cubic SnGe (F-43m), -2.25% biaxial strain in the (110) plane by LDA → density of electronic states g(E) within roughly 0.2 eV on either side of the Fermi level 0.045 states/eV per atom, energy difference ΔE with respect to the unstrained lattice 10.45 meV per atom, avg. in-plane stress (+ = tension) -2.703 GPa
HfWNbC3 (I4mm) by PBEsol → density of electronic states g(E) within roughly 0.2 eV on either side of the Fermi level 0.384 states/eV per atom, Hill shear modulus 206.2 GPa, Young's modulus E in the Hill approximation 507.8 GPa, elastic constant C11 573.6 GPa, elastic constant C12 247.9 GPa, elastic constant C13 123.4 GPa
trigonal VWSe2Te2 (P3m1) by optB86b-vdW → density of electronic states g(E) within roughly 0.2 eV on either side of the Fermi level 0.221 states/eV per atom, DOS spin polarization near E_F -51.12 %, largest atomic spin magnetic moment 0.839 μB
GaSn (P-6m2) by MS2 → density of electronic states g(E) within roughly 0.2 eV on either side of the Fermi level 0.479 states/eV per atom
trigonal AuSnSb (P3m1), at 1.5 GPa by PBEsol → density of electronic states g(E) within roughly 0.2 eV on either side of the Fermi level 0.429 states/eV per atom, average electron speed at the Fermi level 11.41 10⁵ m/s
Cs2ZnF5 (P4/mmm), +2% biaxial strain in the (001) plane by WC (remark: doubtful: the average over energy may be far from the value at the Fermi level itself, and can even change the other way) → density of electronic states g(E) within roughly 0.2 eV on either side of the Fermi level 0.883 states/eV per atom
cubic LuCu4Au (F-43m) by r2SCAN → density of electronic states g(E) within roughly 0.2 eV on either side of the Fermi level 0.546 states/eV per atom
Heusler MnRh2Al by HISS → density of electronic states g(E) within roughly 0.2 eV on either side of the Fermi level 0.204 states/eV per atom, DOS spin polarization near E_F -20.12 %, largest atomic spin magnetic moment 4.280 μB
cubic MgYPdRh (F-43m) by M06-SX (remark: doubtful: the average over energy may be far from the value at the Fermi level itself, and can even change the other way) → density of electronic states g(E) within roughly 0.2 eV on either side of the Fermi level 0.317 states/eV per atom
Gd2BiO2 (I4/mmm), +2% biaxial strain in the (001) plane, other dimensions held by r2SCAN → density of electronic states g(E) within roughly 0.2 eV on either side of the Fermi level 0.133 states/eV per atom, DOS spin polarization near E_F -3.22 %, largest atomic spin magnetic moment 6.921 μB, energy difference ΔE with respect to the unstrained lattice 10.08 meV per atom, avg. in-plane stress (+ = tension) 3.711 GPa
monoclinic NbVB8 (C2/m), at 12 GPa by revTPSS → density of electronic states g(E) within roughly 0.2 eV on either side of the Fermi level 0.289 states/eV per atom
tetragonal HfNi4 (I4/m) by r2SCAN-L → density of electronic states g(E) within roughly 0.2 eV on either side of the Fermi level 1.111 states/eV per atom
TaCuAl4 (P4/mmm) by r2SCAN+SOC → density of electronic states g(E) within roughly 0.2 eV on either side of the Fermi level 0.467 states/eV per atom
tetragonal MgHfBi (P4/nmm) by LDA → density of electronic states g(E) within roughly 0.2 eV on either side of the Fermi level 0.320 states/eV per atom
cubic Co3PtMn4 (Im-3m) by r2SCAN+rVV10 → density of electronic states g(E) within roughly 0.2 eV on either side of the Fermi level 0.661 states/eV per atom, DOS spin polarization near E_F 77.58 %, largest atomic spin magnetic moment 3.334 μB
trigonal vanadium ditelluride (VTe2) (P-3m1) by r2SCAN+SOC → density of electronic states g(E) within roughly 0.2 eV on either side of the Fermi level 0.746 states/eV per atom, largest atomic spin magnetic moment 1.676 μB, largest orbital moment magnitude on any atom 0.055 μB
cubic iron monosilicide (FeSi) (Pm-3m), -2% biaxial strain in the (110) plane by TM (remark: doubtful: the average over energy may be far from the value at the Fermi level itself, and can even change the other way) → density of electronic states g(E) within roughly 0.2 eV on either side of the Fermi level 0.269 states/eV per atom
TiSn2Se6 (P-31m), on the lattice of TiSn2S6 by r2SCAN+D3(BJ) → density of electronic states g(E) within roughly 0.2 eV on either side of the Fermi level 0.170 states/eV per atom
tetragonal LaCu2B2C (I4/mmm), on the lattice of LaIr2B2C by PBEsol → density of electronic states g(E) within roughly 0.2 eV on either side of the Fermi level 0.452 states/eV per atom, Drude plasma energy ħω_p averaged over directions 4.808 eV, ħω_p,ab 4.835 eV, intraband plasma frequency ω_p (E ∥ c) 4.754 eV, direction-averaged resistivity scaling figure of merit (ρ_0λ) 11.46 10⁻¹⁶ Ω m², resistivity–mean free path product in the basal plane 11.45 10⁻¹⁶ Ω m²
Mo4Pt3Ir (Cmm2) by PBEsol → density of electronic states g(E) within roughly 0.2 eV on either side of the Fermi level 0.571 states/eV per atom, Hill shear modulus 177.8 GPa, Young's modulus E in the Hill approximation 448.8 GPa, Voigt-Reuss-Hill Poisson ratio ν_VRH 0.262, polycrystalline longitudinal elastic wave velocity v_l 5.815 km s⁻¹, aggregate shear-wave velocity V_S 3.300 km s⁻¹
tetragonal CaFe2Si2N (I4/mmm) by MS2 → density of electronic states g(E) within roughly 0.2 eV on either side of the Fermi level 0.237 states/eV per atom, DOS spin polarization near E_F 10.64 %, largest atomic spin magnetic moment 1.716 μB
orthorhombic Cd4SSeTe2 (Pmm2) by HLE17 → density of electronic states g(E) within roughly 0.2 eV on either side of the Fermi level 0.182 states/eV per atom
orthorhombic Hf3TaNi2 (Fmm2) by LDA → density of electronic states g(E) within roughly 0.2 eV on either side of the Fermi level 0.878 states/eV per atom
monoclinic W7Ir (C2/m) by HSE06 → density of electronic states g(E) within roughly 0.2 eV on either side of the Fermi level 0.546 states/eV per atom